According to DFT-PBEsol, a (110) slab of BiTl5Te4 (about 9 Å thick, orientation given in the ordered crystal's axes, with rubidium in place of the outermost thallium) has a calculated bandgap of 1.0 eV.
According to DFT-r2SCAN, the NiPdPtMo(110) surface [P4mm, No. 99] (thickness t = 7.7 Å) has an electron work function of 4.8 eV.
According to DFT-HSE06, BiGaPd2Ti2 [I-42d, No. 122] has a calculated bandgap of 0.7 eV.
According to DFT-HSE06, AlY [Cmcm, No. 63] has a calculated bandgap of 0.0 eV.